{"formula": "ordered In0.625Ga0.375Se", "sg": "P3m1, No. 156", "case": "+2% uniaxial strain along [11-20]", "xc": "r2SCAN+D3(BJ)", "energy relative to the unstrained cell [meV/atom]": 2.283, "uniaxial stress, positive in tension [GPa]": 1.329}
{"formula": "SmFe2C2", "sg": "I4/mmm", "xc": "PET-OMat-S (machine-learned potential)", "shear modulus (Hill average) [GPa]": 83.97, "Young's modulus (Hill average) [GPa]": 213.8, "elastic constant C11 [GPa]": 302.6, "elastic constant C12 [GPa]": 67.62, "elastic constant C13 [GPa]": 110.8, "elastic constant C33 [GPa]": 231.2}
{"formula": "IrMoTaV", "sg": "F-43m, No. 216", "xc": "PET-OMat-S (machine-learned potential)", "volume [Å³ per atom]": 15}
{"formula": "MnFeCoNi", "sg": "R3m", "case": "+4.5% biaxial strain in the (0001) plane, other dimensions held", "xc": "optPBE-vdW", "density of states within about 0.2 eV of the Fermi level [states/eV per atom]": 1.454, "mean Fermi velocity [10⁵ m/s]": 2.361, "spin polarisation near the Fermi level [%]": -18.70, "largest spin moment on one atom [μB]": 2.431}